According to DFT (PBEsol), Ag1 Au3 K4 S8 Zr2 (C2) (remark: doubtful: the cell and its end members may not have kept one structure) has a K<sub>2</sub>Ag<sub>2</sub>ZrS<sub>4</sub>–K<sub>2</sub>Au<sub>2</sub>ZrS<sub>4</sub> mixing energy (C222 endmembers as reference) of 0.213 meV/atom.